Simulation summary

r2SCAN+rVV10 gives the (101) facet of NbO5V (P4) (remark: may be polar) a surface energy σ of 1.03 J m⁻². DFT-r2SCAN gives the (001) facet of CLu5N4 (P4/nmm) a surface energy σ of 1.28 J m⁻².